Simulation summary

Crystal, Symmetry, System, Method, Remark, Surface energy γ [J m-2]
Ba1 Mg2 O3, "C2/m, No. 12", (310) slab, r2SCAN, -, 0.78
BiCo2O6, P-31m, (0001) surface, r2SCAN, -, 0.68
La2 Sr1 Te4, "I-42d, No. 122", (112) slab, r2SCAN, -, 0.49
HgSbP, C2, (13-1) surface, r2SCAN+rVV10, perhaps lowered by a distortion, 0.48
Li2PbGeS4, I-42m, (001) surface, r2SCAN, -, 0.47
L12 ScAl3, "Pm-3m, No. 221", (110) slab, r2SCAN, -, 1.56
Mg3 S1 Se2, "Cc, No. 9", (101) slab, r2SCAN, -, 0.58
Al1 Dy4 Ni1, "F-43m, No. 216", "(511) slab, without spin polarization", r2SCAN, -, 1.25
Ti2SiC MAX phase, -, (20-21) slab, r2SCAN, -, 2.12
F6 Mn2 Sr1, "P-31m, No. 162", (11-22) slab, r2SCAN+U, -, 0.54
MnCoSi2, P21, (110) surface, r2SCAN, -, 1.86
C54 TiGe2, -, (010) slab, r2SCAN, -, 1.31